Simulation summary

Ta4CN3 (P-3m1) was studied in PBEsol, where its formation energy equals -1.14 eV per atom.

Within r2SCAN, Ba2WO5 (Pnma) is found to have a formation energy of -2.95 eV per atom.

Within r²SCAN+rVV10, ZnBe2Se3 (R3m) is found to have a formation energy of -0.86 eV per atom.

Sc4AsSe3 (R-3m) was studied in r2SCAN, where its formation energy equals -1.78 eV per atom.

MgBe2Al2N4 (P-3m1) was studied in HSE06, where its formation energy equals -1.21 eV per atom.

NbGeAs3 (R3m) was studied in HSE06, where its formation energy equals -0.17 eV per atom.

mercury diiodate (Pca2_1) was studied in r²SCAN+rVV10, where its formation energy equals -0.40 eV per atom.

Mg3Si2 (R-3c) was studied in r2SCAN, where its formation energy equals -0.07 eV per atom.